Computed values

strained cells' levels (r2SCAN, without spin-orbit coupling) gives kesterite-type ZnCu2SiTe4 a conduction-band deformation potential of 4.1 eV. strained cells' levels (r2SCAN, without spin-orbit coupling) predicts that α-BaZn2As2 (Pnma) has a conduction-band deformation potential of 3.9 eV. strained cells' levels (r2SCAN, without spin-orbit coupling) gives SnGa2Te (I-42d) a conduction-band deformation potential of 7.1 eV. strained cells' levels (r2SCAN, without spin-orbit coupling) predicts that FeSbTe (P2_1/c) has a conduction-band deformation potential of 2.2 eV. strained cells' levels (r2SCAN, without spin-orbit coupling) predicts that Li2CdSnS4 (Pmn21) has a conduction-band deformation potential of 1.9 eV. strained cells' levels (r2SCAN, without spin-orbit coupling) gives Zn4MgSe5 (I-4) (temperature: 600, bands: hse06, carriers: electrons, doping: 19) a conduction-band deformation potential of 5.6 eV. strained cells' levels (r2SCAN, without spin-orbit coupling) gives orthorhombic MgSiN2 (Pna2_1) a conduction-band deformation potential of 6.1 eV. strained cells' levels (r2SCAN, without spin-orbit coupling) predicts that SrGeOSe2 (P2_12_12_1) has a conduction-band deformation potential of 1.1 eV. strained cells' levels (r2SCAN, without spin-orbit coupling) predicts that BaSnI4 (P2/c) has a conduction-band deformation potential of 1.4 eV. strained cells' levels (r2SCAN, without spin-orbit coupling) gives Bi2BaO6 (P-31m) a conduction-band deformation potential of 4.3 eV. strained cells' levels (r2SCAN, without spin-orbit coupling) gives chalcopyrite ZnSiAs2 (I-42d) a conduction-band deformation potential of 2.5 eV. strained cells' levels (r2SCAN, without spin-orbit coupling) predicts that Zn8TeSe7 (F-43m) has a conduction-band deformation potential of 5.8 eV.